According to HSE06, PbTi$_2$SnO$_6$ (Amm2, #38) ([100] axis strained uniaxially by -1.5%) has a longest center-to-vertex distance in the Pb coordination polyhedron of 2.698 angstrom and an average strain perpendicular to the loading direction of 0.785 %.